DFT results

With PBE0, we obtain for modified-fluorite ruthenium dioxide a site-resolved spin magnetic moment of Ru of 1.09 μ_B.